Computed values

At the PET-OMAD-S (machine-learned potential) level, In2PAs in P-4m2, tetragonal shows a Hill-averaged shear modulus G_H of 28.07 GPa, a Young's modulus E in the Hill approximation of 72.68 GPa, a C11 of 103.4 GPa, a C12 of 26.90 GPa, a C13 of 46.71 GPa and a C33 of 83.54 GPa.